Computed values

PET-MAD (a learned potential, grain ang: 18, relaxed ang: 14) gives a Σ17(530) grain boundary in Cu with O in hole 1 a segregation energy per defect of -1.18 eV, a boundary energy of 0.399 J/m² and an excess volume of 0.406 Å.
PET-MAD (a learned potential) gives the Al diffusion hop along the Si⁰–Ge–O path, with Ge substituting for Si³⁺, in Si(110)/SiO2 interface model A (entry 1: Si–Si bond length 2.33 Å, Si–O–Si bond angle 125°) an energy change in the hop of 0.240 eV and a migration barrier of 0.408 eV.
PET-MAD (a learned potential) predicts that oxygen on a monolayer of Li on Au(111) at +2% strain has a O adsorption energy at 1/4 ML of -4.54 eV, a O adsorption energy from 1/4 to 1/2 ML of -3.19 eV, a O adsorption energy from 1/2 to 1 ML of -1.97 eV and a upright O vibration at 1/4 ML of 301 cm⁻¹.
PET-MAD (a learned potential) gives oxygen on Mo(110) at -2% strain a O adsorption energy at 1/4 ML of -5.04 eV, a O adsorption energy from 1/4 to 1/2 ML of -4.73 eV, a O adsorption energy from 1/2 to 1 ML of -4.10 eV and a upright O vibration at 1/4 ML of 490 cm⁻¹.
PET-MAD (a learned potential) gives O/Y(0001) at -3% strain a O adsorption energy at 1/4 ML of -7.23 eV, a O adsorption energy from 1/4 to 1/2 ML of -7.09 eV, a O adsorption energy from 1/2 to 1 ML of -7.34 eV and a upright O vibration at 1/4 ML of 367 cm⁻¹.
a tunnelling model on HSE06 + spin-orbit coupling gives substitutional As on Ge site 2 of plane 1, with 2 Ge and 2 Si nearest neighbors, in sample 7 of an amorphous Ti0.50(Si,Ge)0.50 contact to Si0.5Ge0.5 a log10 of the contact resistivity in Ω cm² of -9.29.
PET-MAD (a learned potential, grain ang: 18, relaxed ang: 13) gives a Σ13(320) grain boundary in Mo, second form, with C in hole 1 and C in hole 2 a segregation energy per defect of -2.16 eV, a boundary energy of -0.0248 J/m² and an excess volume of 0.315 Å.
r2SCAN (VASP, relaxed) gives substitutional C on Si site 11 (7 Ti and 2 Si neighbors) in the film of the amorphous Ti0.50Si0.50/Si contact (sample 7) a segregation energy from the bulk of -0.526 eV, a shift of the electron barrier of 0.0475 eV and a volume added by the dopant of -1.06 Å³.
DFT-r2SCAN gives the B-on-Si defect in atomic layer 3 (site 4, next to 4 Si atoms) of the Si/amorphous Ti0.50Si0.50 junction, sample 14 a volume added by the dopant of -10.2 Å³, an energy left once the dopant is taken out of 0.00017 eV and a volume change left once the dopant is taken out, in size of 0.25 Å³.
the mean of r2SCAN and BEEF-vdW predicts that O2/Ru(0001) (clean surface, strain ε = +8%) has a O2 dissociation barrier of 0.00 eV and a O2 dissociative adsorption energy of -6.02 eV.
the mean of r2SCAN and BEEF-vdW predicts that O* on +2%-strained Al_ML/Pd/Al(111) has a O adsorption energy at 1/4 ML of -4.42 eV, a O adsorption energy from 1/4 to 1/2 ML of -4.77 eV, a O adsorption energy from 1/2 to 1 ML of -5.50 eV, a change in work function at 1/4 ML of 0.04 eV, a upright O vibration at 1/4 ML of 420 cm⁻¹ and an energy of swapping the top two layers under oxygen of 2.5 eV/atom.
PET-MAD (a learned potential) gives C hopping along Si³⁺-O-Si⁴⁺ at a Si(110)/SiO2 interface, model A (across 4: Si-O-Si 129°) at -0.1% strain a formation energy relative to the atom in crystalline Si of 4.35 eV and a migration barrier of 1.84 eV.
DFT-r2SCAN predicts that the pristine Σ9(221) Cu GB has a boundary energy of 0.867 J/m², an excess volume of 0.297 Å and a specific resistance of 0.2539 fΩ m².
PET-MAD (a learned potential, unrelaxed) gives substitutional Se on Si site 4, coordinated by 2 Ti, 2 Ge and 2 Si, in the amorphous layer at the Ti0.50(Si,Ge)0.50/Si0.5Ge0.5 interface (wide sample 2) a segregation energy from the bulk of -1.53 eV.
PET-MAD (a learned potential) gives As hopping along Ge(for Si¹⁺)-O-Si²⁺ at a Si(111)/SiO2 interface, model A (across 24: Si-O-Si 142°) at -5.0% strain a formation energy relative to the atom in crystalline Si of 4.62 eV and an energy change in the hop of -1.71 eV.
HSE06 + spin-orbit coupling gives Ga for Ge in plane 3 (site 3, with 2 Ge and 2 Si as neighbours) at a contact of amorphous Ti0.50(Si,Ge)0.50 on Si0.5Ge0.5, sample 10 a segregation energy from the bulk of -0.545 eV and a shift of the electron barrier of 0.332 eV.
r2SCAN (VASP) gives O/Au(111) a O adsorption energy at 1/4 ML of -0.0694 eV, a change in work function at 1/4 ML of 0.46 eV and a upright O vibration at 1/4 ML of 362 cm⁻¹.
r2SCAN (VASP, four layers) predicts that oxygen on a monolayer of Co on Re(0001) at -3% strain has a O adsorption energy at 1/4 ML of -3.06 eV, a O adsorption energy from 1/4 to 1/2 ML of -2.46 eV and a O adsorption energy from 1/2 to 1 ML of -1.49 eV.
a tunnelling model on HSE06 + spin-orbit coupling predicts that C substituting for Ge in plane 2 (site 5, 3 Ge and 1 Si neighbors) at the a-Ti0.50(Si,Ge)0.50/Si0.5Ge0.5 interface, wide sample 9 has a log10 of the contact resistivity in Ω cm² of -8.51.
PET-MAD (a learned potential) predicts that Sb diffusion along Si⁴⁺–O–Si⁴⁺ in a-SiO2 (model A, crossing 1, ∠Si–O–Si = 119°) has a formation energy relative to the atom in crystalline Si of 3.46 eV and an energy change in the hop of -0.161 eV.
DFT-r2SCAN gives a substitutional antimony impurity at the amorphous-Ti0.50Si0.50-on-Si contact (sample 8, atomic plane 1, Si site 4, first shell of 2 Ti and 2 Si) a volume added by the dopant of 7.03 Å³, an energy left once the dopant is taken out of 0.0015 eV and a volume change left once the dopant is taken out, in size of 0.23 Å³.
a tunnelling model on HSE06 + spin-orbit coupling predicts that the B dopant occupying Si site 1 in layer 5 of an amorphous Ti0.33(Si,Ge)0.67 contact to Si0.5Ge0.5 (1 Ge and 3 Si nearest neighbors, sample 4) has a log10 of the contact resistivity in Ω cm² of -9.38.
DFT-r2SCAN predicts that a (11-21) grain boundary in ruthenium with oxygen occupying interstitial position 3 has a segregation energy per defect of -0.87 eV, a boundary energy of 0.355 J/m², an excess volume of 0.446 Å and a specific resistance of 0.7608 fΩ m².
PET-MAD (a learned potential) gives S hopping along Si³⁺-O-Si⁴⁺ at a Si(111)/SiO2 interface, model A (across 44: Si-O-Si 168°) an energy change in the hop of 0.248 eV and a migration barrier of 1.12 eV.
DFT-HSE06 predicts that the P diffusion jump across site 19 along the 143° Si3+–O–Si4+ linkage in model A of the (110) Si/SiO2 interface at a strain of +4.4% has an energy change in the hop of 0.044 eV and a migration barrier of 1.11 eV.
PET-MAD (a learned potential) gives the arsenic jump along the 144° Si(II)–O–Si(II) linkage (no. 27) in Si(111)/SiO2 interface model A at a strain of -7.0% a formation energy relative to the atom in crystalline Si of 4.08 eV and a migration barrier of 1.67 eV.
r2SCAN (VASP, four layers) predicts that O/Ir(111) has a O adsorption energy at 1/4 ML of -1.69 eV, a O adsorption energy from 1/4 to 1/2 ML of -1.41 eV and a O adsorption energy from 1/2 to 1 ML of -0.406 eV.
DFT-HSE06 gives N hopping along Si⁰-Si²⁺-O at a Si(001)/SiO2 interface, model B (entry 35: Si-Si 2.42 Å, Si-O-Si 145°) at -1.2% strain an energy change in the hop of 4.23 eV and a migration barrier of 4.56 eV.
HSE06 (VASP) predicts that O/Hf(0001) at +1.5% strain has a O adsorption energy at 1/4 ML of -6.54 eV.
r2SCAN (our DFT code, on a learned potential's structure) gives a Σ5(310) CSL boundary in W decorated with Cl at interstice no. 1 a specific resistance of 1.873 fΩ m².
DFT-r2SCAN predicts that substitutional Al on Si site 5 (6 Ti and 2 Si neighbors) in the film of the amorphous Ti0.50Si0.50/Si contact (sample 6) has a volume added by the dopant of 0.816 Å³, an energy left once the dopant is taken out of 0.00060 eV and a volume change left once the dopant is taken out, in size of 0.16 Å³.
PET-MAD (a learned potential) gives the 6-fold supercell of a Σ3(111) cobalt grain boundary containing a monovacancy at the most compressed site a segregation energy per defect of -0.118 eV, a boundary energy of 1.00 J/m² and an excess volume of 0.261 Å.